First-principles data

r2SCAN run on La2Ti3O9 (P21) finished: 2p orbital population per O atom (occupied states) = 4.8, mean energy of the filled oxygen 2p states measured from the valence band edge = -1.77 eV
r2SCAN run on rhombohedral Ti₆WIn (R3̄m) finished: 5p orbital population per In atom (occupied states) = 3.0, indium 5p band centre (filled states only, Fermi level at zero) = -2.25 eV